| Compound | Space group | Case | Theory | Remark | Heat of formation [eV per atom] | experimental value |
|---|---|---|---|---|---|---|
| NiTaTe5 | Cmcm | - | rVV10 | - | -0.2 | - |
| CuGeSbSe | R3m | - | DFT-r2SCAN | - | -0.1 | - |
| Ge2NiSr | Cmcm | - | RPA@r²SCAN | - | -0.5 | - |
| AuNi3SbSn2 | Cm | - | DFT-HSE06 | doubtful: it includes the strain energy of another functional's geometry | -0.2 | - |
| C8Si5Ti3 | P3m1 | - | DFT-HSE06 | doubtful: it includes the strain energy of another functional's geometry | -0.2 | - |
| Sc2W2BC2 | P1 | - | DFT-HSE06 | - | -0.4 | - |
| Cu2BiMnSe4 | I-42m | - | AM05 | doubtful: it includes the strain energy of another functional's geometry | -0.2 | - |
| In2Ge2O7 | Fd-3m | - | DFT-r2SCAN | - | -1.9 | - |
| C16H8N2 | P-1 | - | r²SCAN+D3(BJ) | - | 0.0 | - |
| S4Se2V2W | P3m1 | - | HSE06+D3(BJ) | doubtful: it includes the strain energy of another functional's geometry | -0.9 | - |
| CW | P6_3/mmc | - | DFT-HSE06 | - | 0.1 | CW (simple hexagonal metal sublattice, P-6m2): formation enthalpy = -41 kJ/mol (298 K) |
| AlMnPt | P6_3/mmc | - | MACE-MPA-0 (machine-learned potential) | - | -0.7 | - |
| SiW7 | Fmmm | - | DFT-r2SCAN | - | 0.1 | - |
| Ni5AuIn9 | P31m | - | DFT-PBEsol | - | -0.2 | - |
| ScHf3C2Te2 | P-3m1 | P-3m1 order with 17% unlike pairs | DFT-r2SCAN | - | -1.0 | - |
| Mg2S2SnTe | P3m1 | - | DFT-HSE06 | doubtful: it includes the strain energy of another functional's geometry | -0.9 | - |
| CdHg3Te8Zn4 | P3m1 | - | r²SCAN+rVV10 | - | -0.4 | - |
| C12H24N2Te2 | P-1 | - | optB86b-vdW | doubtful: it includes the strain energy of another functional's geometry | -0.1 | - |
| CoGeTi | P6_3mc | - | DFT-PBEsol | - | -0.6 | - |
| NaZnSeH | R-3m | - | DFT-HSE06 | - | -0.7 | - |
| CH3Br | P2_1/c | - | DFT (LDA) | doubtful: it includes the strain energy of another functional's geometry | -0.3 | - |
| Hf2Sn | P6_3/mmc | - | DFT-PBEsol | - | -0.4 | - |
| Hf5VC6 | C2/m | - | SevenNet-0 (machine-learned potential) | - | -0.8 | - |
| AsB2In2N3 | P3m1 | - | RPA@r²SCAN | - | 0.2 | - |
| As2Ga2NSb | Imm2 | - | DFT (LDA) | doubtful: it includes the strain energy of another functional's geometry | 0.1 | - |
| Hf2Se7Sr3 | I4/mmm | - | DFT (LDA) | doubtful: it includes the strain energy of another functional's geometry | -1.6 | - |
| CaAu4Bi2 | R-3m | - | PET-MAD-S 1.6 (machine-learned potential) | - | -0.2 | - |
| Bi2PbSn2 | I4/mmm | - | DFT-r2SCAN | - | 0.2 | - |
| Ag2CuInS4 | Ama2 | - | DFT-PBEsol | - | -0.2 | - |
| stannite Cu2GeS4Zn | I-42m | - | optB86b-vdW | doubtful: it includes the strain energy of another functional's geometry | -0.5 | - |
| Ti2Mn4Al3 | P-3m1 | - | vdW-DF-C09 | doubtful: it includes the strain energy of another functional's geometry | -0.3 | - |
| MnNi6Zn | P4/mmm | - | DFT-r2SCAN | - | -0.2 | - |